With r2SCAN meta-GGA, we obtain for orthorhombic Pd8 Si1 Zn2 (Immm) a formation energy of -0.4 eV/atom.